Calculated properties

transition-state theory on optB88-vdW//r2SCAN+rVV10 run on clean (100) surface of TiN, reaction Si2Cl6 → Si(SiCl3)Cl2* + Cl* at a full inhibitor layer of butanethiol (bound by BuSH → C4H9S* + ½ H2; 5.6 per nm²), less one molecule per cell,, 1.78 nm² slab cell, gas phase at 10 Pa (remark: not checked against measurements; a product has no bond to the surface, and might desorb; from a constrained structure, not a true saddle; includes a rearrangement of the surface; other bonds change too; the inhibitors move aside, over an unknown barrier; the product can fall back, so it assumes a further step that takes 1 s; the reference layer relaxed to a lower form; the top may be a constrained point on the way into the layer; with estimated vibrations) finished: log10 of the site-normalised net rate (s⁻¹) at 250 °C, parallel reactions not considered = -12.6, log10 of the site-normalised net rate (s⁻¹) at 400 °C, parallel reactions not considered = -12.9, log10 of the site-normalised net rate (s⁻¹) at 550 °C, parallel reactions not considered = -13.1